Calculated properties

Calculations on one CO molecule in densified amorphous SiO2 network with r2SCAN+rVV10 (remark: not checked against measurements; the glass is a bond-switching model) yield a median permeation barrier over 5 cells (highest point on the lowest-barrier path through the glass, relative to the free gas) of 1.84 eV, a ZPE-corrected permeation barrier (highest point on the lowest-barrier path through the glass, relative to the free gas, median of 5 cells) of 1.91 eV, a diffusion energy barrier ΔE_diff (top of the easiest pathway through the glass, with the lowest-energy site as zero), median value for 5 cells of 1.93 eV and a median ZPE-corrected diffusion barrier over 5 cells, from the most stable site to the highest point of the easiest path through the amorphous network of 1.96 eV.
Calculations on one HCl molecule in hydrogenated amorphous carbon (a-C:H) with 36% H (modelled as C96H54) (at one cell's bottleneck, centred 1.69 Å from the nearest atom of the undisturbed glass, closest contact H to H 2.07 Å) with r2SCAN on r2SCAN+rVV10 geometries (remark: not checked against measurements; the glass is a bond-switching model; for the intact gas, which may also react with the glass) yield an ETS − E_gas for permeation (TS: highest point of the easiest path through the glass, gas: free-gas reference state) of 2.16 eV and a diffusion barrier (highest point on the lowest-barrier path through the glass, relative to the lowest-energy site) of 2.47 eV.
With r2SCAN+rVV10, we obtain for one H2O molecule in InGaZnO4 (amorphous) (remark: not checked against measurements; a learned potential made the glass; for the intact gas, which may also react with the glass; may be too low, as a cell with no path isn't counted; in some cells the gas reacts beyond the saddle) a barrier to permeation (highest point of the easiest path through the glass, relative to the free gas, median from one cell) of 2.53 eV, a barrier to permeation with zero-point energy (highest point of the easiest path through the glass, relative to the free gas, median from one cell) of 2.62 eV, a barrier to diffusion (highest point of the easiest path through the glass, relative to the lowest site, median from one cell) of 2.99 eV and a barrier to diffusion with zero-point energy (highest point of the easiest path through the glass, relative to the lowest site, median from one cell) of 2.99 eV.
Calculations on one CH4 molecule in a-SiBCN (8 at.% H, Si28B24N54C8H10 supercell) (at one cell's bottleneck, in a ring of 3 Si, 4 B, 1 C and 6 N atoms, centred 1.37 Å from the nearest atom of the undisturbed glass, closest contact H to H 1.90 Å) with rev-vdW-DF2 on r2SCAN+rVV10 geometries (remark: not checked against measurements; the glass is a bond-switching model; for the intact gas, which may also react with the glass) yield an ETS − E_gas for permeation (TS: highest point of the easiest path through the glass, gas: free-gas reference state) of 2.90 eV and a diffusion barrier (highest point on the lowest-barrier path through the glass, relative to the lowest-energy site) of 3.37 eV.
Calculations on one CO molecule in borophosphosilicate glass with three B and two P to 14 Si (modelled as Si28B6P4O75) with r2SCAN on r2SCAN+rVV10 geometries (remark: not checked against measurements; the glass is a bond-switching model; in some cells what the saddle joins is unconfirmed, or the top is approximate, as no saddle converged) yield a median permeation barrier over 5 cells (highest point on the lowest-barrier path through the glass, relative to the free gas) of 0.96 eV and a diffusion energy barrier ΔE_diff (top of the easiest pathway through the glass, with the lowest-energy site as zero), median value for 5 cells of 0.97 eV.
With r2SCAN+rVV10, we obtain for one H2O molecule in amorphous SiO2 with one OH group to six Si (modelled as Si36O75H6) (at one cell's bottleneck, centred 2.34 Å from the nearest atom of the undisturbed glass, closest contact H to O 2.34 Å) (remark: not checked against measurements; the glass is a bond-switching model; a lower path may be missing) an ETS − E_gas for permeation (TS: highest point of the easiest path through the glass, gas: free-gas reference state) of -0.24 eV, a diffusion barrier (highest point on the lowest-barrier path through the glass, relative to the lowest-energy site) of 0.56 eV and a zero-point energy (ZPE) correction to the energy barrier for permeation of 0.08 eV.
Calculations on one H2O molecule in amorphous silicon oxycarbide with 9% C and no H (modelled as Si42C10O64) (at one cell's bottleneck, in a ring of 14 Si, 2 C and 12 O atoms, centred 2.95 Å from the nearest atom of the undisturbed glass, closest contact H to O 2.17 Å) with PBE0-D3(BJ) on r2SCAN+rVV10 geometries (remark: not checked against measurements; the glass is a bond-switching model; for the intact gas, which may also react with the glass) yield an ETS − E_gas for permeation (TS: highest point of the easiest path through the glass, gas: free-gas reference state) of -0.26 eV and a diffusion barrier (highest point on the lowest-barrier path through the glass, relative to the lowest-energy site) of 0.31 eV.
With r2SCAN on r2SCAN+rVV10 geometries, we obtain for one HCl molecule in porous carbon-doped oxide (SiCOH) with a methyl-to-silicon ratio of 2:3 (Si27C18O45H54 supercell) (remark: not checked against measurements; the glass is a bond-switching model; in some cells a lower path may be missing, or the top is approximate, as no saddle converged, or the gas only turns or shifts at the saddle) a median permeation barrier over 5 cells (highest point on the lowest-barrier path through the glass, relative to the free gas) of -0.09 eV and a diffusion energy barrier ΔE_diff (top of the easiest pathway through the glass, with the lowest-energy site as zero), median value for 5 cells of 0.17 eV.